DFT results

compound, space group, theory, main EELS peak energy (TDDFT) [eV]
Al₂Tc₃MoB₄, #38, time-dependent LDA, 24.4
MgS₂, #113, time-dependent LDA, 18.6